First-principles data

* ordered ZrSe1.5S1.5 [#6], 2D slab, 1 layer: PBE+D3(BJ) calculated band gap 0.5 eV
* Sr4Hf2ZrTiO12 [#83]: GGA-PBEsol static permittivity 71
* CoPtNi6Si8 [#6]: r²SCAN density of states within about 0.4 eV of the Fermi level 0.265 states/eV per atom, energy of mixing from PtNi3Si4 and CoNi3Si4 in the Pm structure -4.652 meV/atom
* RhWO2S2 [#65], (010) slab, 4.0 Å film: GGA-PBEsol work function 6.0 eV
* HfSnS2Se2 [#10]: rVV10 calculated band gap 0.0 eV
* WMo2S2Se4 [#8], 2D slab, 2 layers: PBE+D3(BJ) (remark: doubtful) ionization energy 5.0 eV
* VCoSi [I-4m2], neutral V vacancy, under -1% of biaxial strain in the (001) plane (on the ordered crystal's own axes), 24-atom cell: GGA-PBEsol (remark: doubtful: the moment doesn't fit the electron count, so bands are partly filled on this k-mesh) net spin moment of the cell 0.754 μB, largest spin moment on one atom 0.154 μB
* InAlO3 [#161]: r²SCAN mean electron mass 0.31 m_e